Calculated properties

When orthorhombic AlInSb2 (Ima2) is calculated with DFT-PBE (remark: doubtful: it includes the strain energy of another functional's geometry), the relative energy vs. P-4m2 ordering is 3.195 meV per atom. When CuPt-type InAlP2 is calculated with DFT-PBE, the relative energy vs. P-4m2 ordering is 14.80 meV per atom.